Crystal  Symmetry  Case  Method  Remark  Result
CoC4N2H4Cl2  -  neutral carbon vacancy defect in a sheet, 26-site supercell  DFT (r2SCAN)  doubtful  EA 4.51 eV
dimagnesium silicide  P4/nmm  (100) surface, 10.3 Å thin film  BLYP  -  work function Φ 3.07 eV
Mn3Cr4CeO12  Im-3  neutral chromium on the manganese site, 40-site supercell  HLE17  not the ground state; doubtful  N(E) within ~0.4 eV of EF 0.186 states/eV per atom; spin polarization P close to the Fermi level 99.22 %; net spin magnetic moment per cell 21 Bohr magnetons; maximum atom-resolved spin moment 3.987 Bohr magnetons
LaAuSn  P63mc  (11-20) surface, 7.1 Å film  DFT-PBEsol  -  average nearest-neighbor distance 2.924 Å; slab thickness d between the centres of the outermost atoms 5.153 Å; minimum distance between any two atoms 2.771 Å